Simulation summary

Within r2SCAN+U+rVV10, Mg₂NiI₆ (space group P-31m, trigonal) is found to have a quadrupole coupling size (Ni) of 0.486 MHz, a highest NQR line (Ni) of 0.243 MHz, a field gradient Vzz (I) of 11.8 ×10²¹ V/m², a field gradient's asymmetry (I) of 0.42, a quadrupole coupling size (I) of 196 MHz and a highest NQR line (I) of 56.9 MHz. Within r2SCAN+U, Ca2MnPtO6 (space group C2/m) is found to have a quadrupole coupling size (Mn) of 8.86 MHz and a highest NQR line (Mn) of 2.61 MHz. Within DFT (r2SCAN), CrCo₂Ni (space group P4/mmm, tetragonal) is found to have a quadrupole coupling size (Co) of 14.3 MHz, a highest NQR line (Co) of 3.04 MHz, a field gradient Vzz (Ni) of -2.45 ×10²¹ V/m², a field gradient's asymmetry (Ni) of 0.00, a quadrupole coupling size (Ni) of 9.61 MHz and a highest NQR line (Ni) of 4.81 MHz. Within r2SCAN+rVV10, KSrPmCl6 (space group P-31c) is found to have a quadrupole coupling size (Sr) of 17.0 MHz, a highest NQR line (Sr) of 2.83 MHz, a field gradient Vzz (Cl) of -2.91 ×10²¹ V/m², a field gradient's asymmetry (Cl) of 0.70, a quadrupole coupling size (Cl) of 5.75 MHz and a highest NQR line (Cl) of 3.10 MHz. Cs2PdBrCl5 (space group I4mm) was studied in r2SCAN+rVV10, where its quadrupole coupling size (Br) equals 451 MHz and its highest NQR line (Br) equals 226 MHz. Within DFT (r2SCAN), CaPt₃Ge (space group P4mm, tetragonal) is found to have a quadrupole coupling size (Ge) of 39.1 MHz and a highest NQR line (Ge) of 6.52 MHz. Within r2SCAN+U, scheelite-type TbCrO₄ is found to have a quadrupole coupling size (O) of 3.22 MHz and a highest NQR line (O) of 0.894 MHz. Within DFT (r2SCAN), ScTaIr₆ (space group P4/mmm, tetragonal) is found to have a quadrupole coupling size (Ta) of 224 MHz and a highest NQR line (Ta) of 48.0 MHz. CaCu₂Sn₂ (space group C2/m, monoclinic) was studied in DFT (r2SCAN), where its quadrupole coupling size (Cu) equals 13.7 MHz, its highest NQR line (Cu) equals 7.17 MHz, its field gradient Vzz (Sn) equals -19.3 ×10²¹ V/m² and its field gradient's asymmetry (Sn) equals 0.84. C2H10Cl4CuN2 (space group P21/c) was studied in r2SCAN+rVV10, where its quadrupole coupling size (Cu) equals 55.4 MHz, its highest NQR line (Cu) equals 27.7 MHz, its field gradient Vzz (C) equals 3.73 ×10²¹ V/m² and its field gradient's asymmetry (C) equals 0.40. K2NiF4-type Ba2RuO4 (space group I4/mmm) was studied in DFT (r2SCAN), where its quadrupole coupling size (Ru) equals 67.9 MHz and its highest NQR line (Ru) equals 20.4 MHz. MoAlB MAB phase (space group Cmcm) was studied in DFT (r2SCAN), where its quadrupole coupling size (Al) equals 4.28 MHz, its highest NQR line (Al) equals 1.22 MHz, its field gradient Vzz (B) equals 0.32 ×10²¹ V/m², its field gradient's asymmetry (B) equals 0.62, its quadrupole coupling size (B) equals 0.313 MHz and its highest NQR line (B) equals 0.166 MHz.